Calculated properties

| crystal | space group | case | theory | remark | result |
|---|---|---|---|---|---|
| a free-standing (100) film of 8 cation layers cut from tetragonal (P42/nmc) HfO2 | - | indexed on a 3.6 × 3.6 × 5.2 Å cell, with 1 HF taken up on each face per 37 Å² cell | LDA on r2SCAN+rVV10 geometries | not checked against measurements; it may have no barrier to the lower form; only metastable | surface energy σ (mean of both faces, relative to the crystal and free HF at 0 K) 0.54 J m⁻²; relative energy (references: bulk monoclinic P21/c and free HF, 0 K) 270.0 meV per cation |
| AsO(OH)2 → As(OH)2 + O (gas phase) | - | - | r2SCAN-D4//ωB97X-D3(BJ) | not checked against measurements | bond strength (BDE, 0 K) 3.81 eV |
| amorphous InGaO_x (In/Ga = 1/1) | - | In atom (bonded to 5 O; 3.86 Å from the defect) at interstitial H (charge +1; as a hydroxyl; nearest metals Ga at 2.4 Å, In at 2.7 Å, Ga at 3.0 Å, Ga at 3.0 Å and In at 3.1 Å) | DFT (r2SCAN) | such values missed their lab check, which had only other elements; a learned potential made the glass | C_Q (e²qQ/h) of ¹¹⁵In -305 MHz; asymmetry parameter η of the electric field gradient tensor 0.70 |
| hydroxylated α-Al2O3(0001), with 15.3 bridging OH per nm² | - | band of the bend of OH bonded to two Al and Hf (mixed with the skeletal bend at CH bonded to two C; the 3rd highest in wavenumber of 3 such; 3 modes per cell) at the reacting site after the step O-H* + Hf(MeCp)2Me(OMe) → O-Hf(MeCp)2(OMe)* + CH4, 1.4 nm² cell | r2SCAN+rVV10 | such values missed their lab check in r2SCAN+rVV10; the product may have lower forms | harmonic wavenumber of the lowest mode in the band 855 cm-1; harmonic vibrational frequency of the band's highest mode 868 cm-1 |
| MgCu2-type SrAl2 | Fd-3m, no. 227 | r2SCAN-optimized geometry | hybrid DFT (HSE06) | - | average Fermi velocity 8.60 ×10⁵ m/s |
| isolated neutral Cl–Rh atom pair | - | lowest-lying state found, central collision (b = 0), energy in the centre-of-mass frame | scalar-relativistic LDA | not checked against measurements | apsis of the collision at 1 eV 1.594 Å; apsis of the collision at 3 eV 1.540 Å; apsis of the collision at 10 eV 1.414 Å; apsis of the collision at 30 eV 1.235 Å; apsis of the collision at 100 eV 1.002 Å; apsis of the collision at 300 eV 0.790 Å |
| RuAl | Pm-3m | randomly placed interstitial H atoms, 6.1 per 100 lattice sites | DFT-PBEsol | - | typical nearest-neighbor distance d(H–H) 3.69 Å; typical d_NN(H→Al) 1.85 Å; typical d_NN(H→Ru) 1.67 Å; typical nearest-neighbor distance d(Al–Al) 2.94 Å; typical d_NN(Al→Ru) 2.57 Å; typical nearest-neighbor distance d(Ru–Ru) 2.96 Å |
| MoOBr3* → MoOBr2* + Br* on Mo(110) precovered with 8.9 C/nm² | - | in-plane cell area 1.12 nm² | optB88-vdW//rev-vdW-DF2 | the same calculation in rev-vdW-DF2 missed its lab check on clean surfaces' barriers; the surface itself rearranges; the layer rearranges into a higher form than its reference, and a lower one may exist; an adsorbed state may be short-lived; the layer rearranges into a lower form than its reference; the layer has a lower arrangement that the search missed; may include a further rebuilding of the surface | reverse activation energy relative to the separately adsorbed products 1.24 eV |